Calculated properties

SnCuAg2Te4(1 0 0) surface in I-42m, 15.3 Å film by HSE06 => work function φ 5.0 eV
AlZr3N, (110)-cut slab, about 10 Å thick, with In for the outermost Al by LDA => work function φ 3.0 eV
IrB (iridium monoboride) in P-6m2, (11-20) slab, 13.6 Å film by PBEsol => work function φ 5.4 eV
Tl3Sm(1 1 1) surface in Pm-3m, 5.5 Å film by r²SCAN => work function φ 3.4 eV
Au8Pd2Y, (100)-cut slab, about 7 Å thick (on the ordered crystal's own axes) by HSE06 => work function φ 4.8 eV
Co5Mo(10-10) surface in P-62m, 11.3 Å film by HSEsol => work function φ 4.7 eV
V5Nb(10-10) surface in P-3m1, 3.7 Å film by r²SCAN => work function φ 4.2 eV
ordered Zr0.5Ti0.5Fe(1 1 0) surface in P4/mmm, 8.5 Å film by PBEsol => work function φ 4.2 eV